According to r2SCAN+U, at the ground state's structure, tetragonal Sr2AlO3F (space group P4/nmm, no. 129) has a Ce(III) 5d level depth below EC (est.) of 0.55 eV.